Calculated properties

Neutral antisite Ge on the Sn sublattice in ordered Sn0.5Si1.5GeC (#42) (32-atom cell) was studied in rev-vdW-DF2 (remark: doubtful: the cells may differ in a second way, such as a distortion that only some of them made, so their differences needn't come from the stated change), where its mean density of states in a window of roughly ±0.4 eV centred on E_F equals 0.208 states/eV per atom.
Hf3Co (#63) was studied in HSE12s, where its mean density of states in a window of roughly ±0.4 eV centred on E_F equals 0.823 states/eV per atom.
Within MGGAC, Ba4Au5Ge3 (#8) is found to have a mean density of states in a window of roughly ±0.4 eV centred on E_F of 0.335 states/eV per atom.
Within HSE06, Li substituting for Cu (next to 8 Al, 5 Cu and 1 Ir) in IrCo4Cu3Al8 (Pmm2) (1 in 6) is found to have a mean density of states in a window of roughly ±0.4 eV centred on E_F of 0.225 states/eV per atom, a spin polarization near the Fermi level of -1.09 %, a total spin moment per cell of 7.382 Bohr magnetons and a maximum site-projected spin moment of 1.406 Bohr magnetons.
Within PBEsol, a neutral C interstitial defect in LaZnSi (#194) (36-atom cell) is found to have a mean density of states in a window of roughly ±0.4 eV centred on E_F of 0.534 states/eV per atom.
Within SG4, a Ca atom occupying a Sr lattice site in SrMgInAl2 (#44) (1 in 9) is found to have a mean density of states in a window of roughly ±0.4 eV centred on E_F of 0.311 states/eV per atom.
Ge substituting for In (11-fold site) in SrAg6In4 (P3) (1 in 12) was studied in r²SCAN+SOC, where its mean density of states in a window of roughly ±0.4 eV centred on E_F equals 0.358 states/eV per atom.
Within HSE06, a Rh atom occupying a Nb lattice site in Nb3S4 (#176) (1 in 12) is found to have a mean density of states in a window of roughly ±0.4 eV centred on E_F of 0.262 states/eV per atom.
Within AM05, a C atom occupying a N lattice site (site 2 of 4) in ordered Hf0.125Zr0.875N (#187) (12.5% C) is found to have a mean density of states in a window of roughly ±0.4 eV centred on E_F of 0.265 states/eV per atom.
Within HSE06, SrNiAl2 (#63) is found to have a mean density of states in a window of roughly ±0.4 eV centred on E_F of 0.384 states/eV per atom.
An Al atom occupying a Pt lattice site in Ba4PtPd2 (#122) (1 in 4) was studied in vdW-DF-cx, where its mean density of states in a window of roughly ±0.4 eV centred on E_F equals 0.530 states/eV per atom.
Within HSE06, Ta substituting for Y in Y2IrPt3Al4 (P-4m2) (1 in 8) is found to have a mean density of states in a window of roughly ±0.4 eV centred on E_F of 0.416 states/eV per atom.